RhSn intermetallic in Pnma (ε_biax = +2.4% in the (100) plane, all other strains zero) was studied in SevenNet-l3i5 (machine-learned potential) (remark: doubtful: it relaxed to a cell whose proportions differ from the given one's by over 8%), where its strain energy per atom equals 16.09 meV per atom and its mean biaxial stress (tension positive) equals 5.352 GPa.

Ba4Pd intermetallic in Pm-3m (in the Ba4Ni lattice) was studied in HISS, where its Poisson's ratio (Hill) equals 0.277, its vL (polycrystal) equals 2.605 km/s, its speed of sound (shear waves, polycrystal) equals 1.446 km/s and its Debye characteristic temperature from elastic data equals 128.2 K.

Within DFT-r2SCAN, CaLaGaPb in Amm2 is found to have a V/N of 30.2 Å³ per atom.

Within DFT-HSE06, MgHgTe2 (magnesium mercury telluride) in Fdd2 is found to have a V/N of 34.5 Å³ per atom.

Within r²SCANh, Al4 Ge1 O4 in Cmc2_1 is found to have a computed smallest direct gap of 3.605 eV and a median of the energy distribution of optical transitions of 7.089 eV.

Within DFT-r2SCAN, Sr2MnO3 (strontium manganese oxide) in C2/c (-2% equibiaxial strain in (001)) (remark: not the ground state) is found to have a lattice parameter along the a axis of 5.534 Å, a cell parameter along the b axis of 10.87 Å, a cell length c of 12.24 Å, a theoretical density of 5.034 g/cc, a mean nearest-neighbour (NN) spacing of 2.144 Å and a distance from strontium to the closest atom in its first coordination shell of 2.419 Å.

EuCu2Al intermetallic in R-3m was studied in DFT-HSE06, where its V/N equals 21.1 Å³ per atom.

TiPt4Cu intermetallic in F-43m (in the TiCo4Cu lattice) was studied in DFT (LDA), where its N(E) within ~0.2 eV of EF equals 0.522 states/eV per atom.